reaction Rh(acac)3* + O* → Rh(CH3C(O)CHC(CH2)O)(acac)2* + OH* on Rh(211) precovered with 5.6 O per nm², 1.78 nm² cell, acac: acetylacetonate by r2SCAN+rVV10//rev-vdW-DF2 (remark: the same calculation in rev-vdW-DF2 missed its lab check on clean surfaces' barriers; the layer rearranges into a higher form than its reference, and a lower one may exist; the slab's lower magnetic state isn't used) => activation barrier from the separately adsorbed reactants 1.04 eV
reaction Ir(MeCp)* + H* → Ir* + MeCpH* on Ir(100), MeCpH: 1-methylcyclopentadiene by r2SCAN+rVV10//rev-vdW-DF2 (remark: the same calculation in rev-vdW-DF2 missed its lab check; only an estimate, as no saddle converged) => activation barrier from the separately adsorbed reactants 2.12 eV